We ran ωB97M-V//ωB97X-D3(BJ) on gaseous AsEt3 (name: triethylarsine) and found that its contribution of arsenic 4p atomic orbitals to the molecular orbital that loses an electron on vertical ionization is 61 %, its contribution of carbon 2p atomic orbitals to the molecular orbital that loses an electron on vertical ionization is 15 %, its contribution of arsenic 4s atomic orbitals to the molecular orbital that loses an electron on vertical ionization is 12 %, its contribution of hydrogen 1s atomic orbitals to the molecular orbital that loses an electron on vertical ionization is 10 % and its root-mean-square (RMS) radius of the orbital from which the electron is removed in vertical ionization is 1.8 Å.

When gaseous AsF (name: arsenic monofluoride) is calculated with ωB97M-V//ωB97X-D3(BJ), the contribution of arsenic 4p atomic orbitals to the molecular orbital that loses an electron on vertical ionization is 90 %, the contribution of fluorine 2p atomic orbitals to the molecular orbital that loses an electron on vertical ionization is 8 % and the root-mean-square (RMS) radius of the orbital from which the electron is removed in vertical ionization is 1.5 Å.

We ran ωB97M-V//ωB97X-D3(BJ) on gaseous As(NH2)2 (name: diamidoarsenic) and found that its contribution of arsenic 4p atomic orbitals to the molecular orbital that loses an electron on vertical ionization is 74 %, its contribution of nitrogen 2p atomic orbitals to the molecular orbital that loses an electron on vertical ionization is 19 % and its root-mean-square (RMS) radius of the orbital from which the electron is removed in vertical ionization is 1.7 Å.

When gaseous AsH(OH) (name: hydrido(hydroxo)arsenic) is calculated with ωB97M-V//ωB97X-D3(BJ), the contribution of arsenic 4p atomic orbitals to the molecular orbital that loses an electron on vertical ionization is 84 %, the contribution of oxygen 2p atomic orbitals to the molecular orbital that loses an electron on vertical ionization is 14 % and the root-mean-square (RMS) radius of the orbital from which the electron is removed in vertical ionization is 1.6 Å.

When gaseous AsH2(OSiMe3) (name: (trimethylsiloxy)arsine) is calculated with ωB97M-V//ωB97X-D3(BJ), the contribution of arsenic 4p atomic orbitals to the molecular orbital that loses an electron on vertical ionization is 42 %, the contribution of oxygen 2p atomic orbitals to the molecular orbital that loses an electron on vertical ionization is 22 %, the contribution of hydrogen 1s atomic orbitals to the molecular orbital that loses an electron on vertical ionization is 14 %, the contribution of arsenic 4s atomic orbitals to the molecular orbital that loses an electron on vertical ionization is 11 %, the contribution of carbon 2p atomic orbitals to the molecular orbital that loses an electron on vertical ionization is 7 % and the root-mean-square (RMS) radius of the orbital from which the electron is removed in vertical ionization is 1.9 Å.

We ran ωB97M-V//ωB97X-D3(BJ) on gaseous AsHEt (name: ethylhydridoarsenic) and found that its contribution of arsenic 4p atomic orbitals to the molecular orbital that loses an electron on vertical ionization is 95 %, its contribution of hydrogen 1s atomic orbitals to the molecular orbital that loses an electron on vertical ionization is 4 % and its root-mean-square (RMS) radius of the orbital from which the electron is removed in vertical ionization is 1.6 Å.

We ran ωB97M-V//ωB97X-D3(BJ) on gaseous AsMe2(NCO) (name: (isocyanato)dimethylarsine) and found that its contribution of arsenic 4p atomic orbitals to the molecular orbital that loses an electron on vertical ionization is 46 %, its contribution of nitrogen 2p atomic orbitals to the molecular orbital that loses an electron on vertical ionization is 15 %, its contribution of carbon 2p atomic orbitals to the molecular orbital that loses an electron on vertical ionization is 13 %, its contribution of arsenic 4s atomic orbitals to the molecular orbital that loses an electron on vertical ionization is 13 %, its contribution of oxygen 2p atomic orbitals to the molecular orbital that loses an electron on vertical ionization is 6 % and its contribution of hydrogen 1s atomic orbitals to the molecular orbital that loses an electron on vertical ionization is 5 %.